DFT results

Within HSE06 ΔSCF on r²SCAN+rVV10 geometries, a C atom (in C4H10AlO; bonded to 3 H and C; one of 2 alike) of the adsorbed product of the step N-H* + AlMe2(OiPr) → N-AlMe(OiPr)* + CH4 on α-cristobalite SiO2(101) with 4.9 NH2 per nm² (coverage 0.61 per nm²) (remark: not checked against measurements; one of several forms of this termination; the surface is metastable, as it has a lower form; the product may have lower forms) is found to have a core-level C 1s binding-energy shift (relative to C bonded to 3 H and C in gaseous AlMe2(OiPr)) of -1.64 eV.
Within r²SCAN ΔSCF on r²SCAN+rVV10 geometries, a C atom (bonded to 3 H and C; one of 2 alike) of intact adsorbed acetylacetone (enol) on clean InP(110) surface (adsorbed at a surface density of 0.68 × 10¹⁴ per cm²) (remark: not checked against measurements) is found to have a core-level C 1s binding-energy shift (relative to C bonded to 3 H and C in gaseous Hacac, a mean over 2 such atoms) of -0.60 eV, an initial-state part of the C 1s shift (relative to C bonded to 3 H and C in gaseous Hacac, a mean over 2 such atoms) of 0.91 eV and a final-state (screening) part of the C 1s shift (relative to C bonded to 3 H and C in gaseous Hacac, a mean over 2 such atoms) of -1.51 eV.
Within PBEsol ΔSCF on r²SCAN geometries, F_i-Sc_Si in 4H-SiC (4H polytype, charge 0, on the C site with 4 Si at 1.89 Å and the Si site with 4 C at 1.88 to 1.89 Å, atom: C with 1 F at 1.43 Å and 3 Si at 1.87 Å, 1.4 Å from the defect) (remark: such values missed their lab check) is found to have a core-level C 1s binding-energy shift (relative to the same site in the perfect crystal) of 2.08 eV and a core-level C 1s binding-energy shift (relative to the mean over C's sites in the perfect crystal) of 2.10 eV.
Within PBEsol ΔSCF on r²SCAN+rVV10 geometries, a C atom (bonded to 3 H and C; one of 2 alike) of intact adsorbed Et2S on adsorbate-free Cu(111) (adsorbed at a surface density of 1.14 × 10¹⁴ per cm²) (remark: not checked against measurements; the hole is probably overscreened in this small cell) is found to have a core-level C 1s binding-energy shift (relative to C bonded to 3 H and C in gaseous Et2S, after adding the adsorbate-free surface's work function) of -0.43 eV.
Within HSE06 ΔSCF on r²SCAN geometries, Al_C-Al_C in C (space group Fd-3m) (charge 0, atom: C with 3 C at 1.51 to 1.52 Å and 1 Al at 1.84 Å, 1.8 Å from the defect) (remark: such values missed their lab check; one k-point can split like atoms by about 0.3 eV) is found to have a core-level C 1s binding-energy shift (relative to the perfect crystal) of -2.50 eV.
Within r²SCAN ΔSCF on r²SCAN+rVV10 geometries, a C atom (in CH3; bonded to 3 H, and to Si of the surface) of reacted AlMe2(OiPr) (split into C4H10AlO (on Ge and Si) and CH3 (on Si)) on bare Si0.5Ge0.5(100), with buckled dimers (p(2×2)) (coverage 0.82 per nm²) (remark: not checked against measurements; one random arrangement of the alloy; other products may be lower) is found to have a core-level C 1s binding-energy shift (relative to C bonded to 3 H and Al in gaseous AlMe2(OiPr)) of -0.63 eV, an initial-state part of the C 1s shift (relative to C bonded to 3 H and Al in gaseous AlMe2(OiPr)) of 1.41 eV and a final-state (screening) part of the C 1s shift (relative to C bonded to 3 H and Al in gaseous AlMe2(OiPr)) of -2.04 eV.
A C atom (bonded to 2 H and 2 C; one of 2 alike) of intact adsorbed BuNH2 on surface-hydroxylated m-HfO2(-111) (2.3 OH_t and 2.3 OH_br per nm²) (adsorbed at a surface density of 0.76 × 10¹⁴ per cm²) was studied in r²SCAN ΔSCF on r²SCAN+rVV10 geometries (remark: not checked against measurements), where its core-level C 1s binding-energy shift (relative to C bonded to 2 H and 2 C in gaseous BuNH2, a mean over 2 such atoms) equals -0.27 eV, its initial-state part of the C 1s shift (relative to C bonded to 2 H and 2 C in gaseous BuNH2, a mean over 2 such atoms) equals 0.68 eV and its final-state (screening) part of the C 1s shift (relative to C bonded to 2 H and 2 C in gaseous BuNH2, a mean over 2 such atoms) equals -0.95 eV.
Within r²SCAN ΔSCF on r²SCAN+rVV10 geometries, a C atom (bonded to 3 H and F) of intact adsorbed CH3F on Ru(0001), with a quarter layer of O in hcp hollows (2×2) (coverage 0.99 per nm²) (remark: not checked against measurements) is found to have a core-level C 1s binding-energy shift (relative to C bonded to 3 H and F in gaseous CH3F, after adding the adsorbate-free surface's work function) of -1.52 eV, an initial-state part of the C 1s shift (relative to C bonded to 3 H and F in gaseous CH3F, after adding the adsorbate-free surface's work function) of 1.10 eV and a final-state (screening) part of the C 1s shift (relative to C bonded to 3 H and F in gaseous CH3F, after adding the adsorbate-free surface's work function) of -2.62 eV.
A C atom (bonded to 2 H and 2 C; one of 2 alike) of intact adsorbed trimethyl(pyrrolidino)silane on hydroxylated anatase TiO2(001) at a terminal OH coverage of 4.7 nm⁻² (adsorbed at a surface density of 0.78 × 10¹⁴ per cm²) was studied in PBEsol ΔSCF on r²SCAN+rVV10 geometries (remark: not checked against measurements; the real surface's full reconstruction is left out; at best metastable, as a reacted form is lower), where its core-level C 1s binding-energy shift (relative to C bonded to 2 H and 2 C in gaseous SiMe3(NC4H8)) equals -0.42 eV.
A C atom (in C4H10AlO; bonded to 3 H and Al) of the adsorbed product of the step O-H* + AlMe2(OiPr) → O-AlMe(OiPr)* + CH4 on hydroxylated monoclinic ZrO2(001), with 7.5 bridging OH per nm² (coverage 0.93 per nm²) was studied in r²SCAN ΔSCF on r²SCAN+rVV10 geometries (remark: not checked against measurements; the product may have lower forms), where its core-level C 1s binding-energy shift (relative to C bonded to 3 H and Al in gaseous AlMe2(OiPr)) equals -1.43 eV, its initial-state part of the C 1s shift (relative to C bonded to 3 H and Al in gaseous AlMe2(OiPr)) equals -0.35 eV and its final-state (screening) part of the C 1s shift (relative to C bonded to 3 H and Al in gaseous AlMe2(OiPr)) equals -1.08 eV.